DFT results

Fe2PtPd (Pmmm) by PBE → volumetric mass density 12.32 g/cm^3, avg. NN distance rNN 2.687 Å, unit-cell edge length a 2.720 Å, b 3.762 Å, cell parameter along the c axis 5.443 Å, mean bond length between the Pd site and its 12 nearest neighbours 2.705 Å
TaWSi2 (R-3m) by PBE → volumetric mass density 10.62 g/cm^3, avg. NN distance rNN 2.527 Å, unit-cell edge length a 3.613 Å, cell parameter along the c axis 17.47 Å, mean bond length between the Si site and its 6 nearest neighbours 2.544 Å
Al5BP6 (P3m1) by r2SCAN → volumetric mass density 2.403 g/cm^3, avg. NN distance rNN 2.268 Å, unit-cell edge length a 3.758 Å, cell parameter along the c axis 18.73 Å, mean first-shell distance at the P site 2.313 Å
Ba2ZrTiO6 (Fm-3m) by PBE → volumetric mass density 6.029 g/cm^3, avg. NN distance rNN 2.199 Å, unit-cell edge length a 8.250 Å, shortest Ti nearest-neighbor distance 2.005 Å
YScO3 (R-3c) by PBE → volumetric mass density 4.736 g/cm^3, avg. NN distance rNN 2.118 Å, unit-cell edge length a 5.670 Å, cell parameter along the c axis 13.74 Å, mean bond length between the Sc site and its 6 nearest neighbours 2.100 Å; vs expt.: YScO3 (perovskite, Pnma): density 4.931 g/cm³ (from unit-cell volume)
Ba2AuGaH8 (P4mm) by PBE+D3(BJ) → volumetric mass density 5.780 g/cm^3, avg. NN distance rNN 2.095 Å, unit-cell edge length a 3.793 Å, cell parameter along the c axis 10.97 Å, mean first-shell distance at the H site 2.454 Å
Sn (Pm-3m) by r2SCAN → volumetric mass density 6.887 g/cm^3, avg. NN distance rNN 3.059 Å, unit-cell edge length a 3.059 Å, mean bond length between the Sn site and its 6 nearest neighbours 3.059 Å; vs expt.: Sn (phase not stated): density 7.3 g/cm³ (293 K, higher of two allotrope values)
ordered Ta0.5Nb0.5W (Pm) by PBEsol → volumetric mass density 16.16 g/cm^3, avg. NN distance rNN 2.751 Å